[PBE+D3(BJ)] antimony(III) telluride in R-3m, 2D slab, 1-layer: cleavage energy = 0.50 J/m²
[rev-vdW-DF2] GeSb2Se4 in R3m, substitutional In on the Ge site, 1 out of 4: lattice constant a = 4.039 Å, lattice constant c = 38.84 Å, mean distance from the doped site to its 3 nearest neighbours = 2.746 Å, change in volume per atom = 0.617 %